{"compound": "bare (111)-oriented copper surface", "system": "ordered monolayer of the alcohol C12H26O (R-OH → RO* + ½ H2, R = dodecyl), 3.64 molecules per nm², 1 per cell", "method": "optB88-vdW on rev-vdW-DF2 geometries", "remark": "this kind of calculation missed its lab check; such changes were mostly too negative; noisy by about 0.05 eV", "overlayer-induced change in work function ΔW [eV]": -1.47}